Ca0.5Mn1.5SiO4 in No. 62, randomly mixed alloy; HSE06; calculated band gap: 3.89 eV
AgInSeS in Cc, (010) surface, ending in Ag over InSeS, from the bulk band edges; r2SCAN+rVV10; electron affinity: 5.16 eV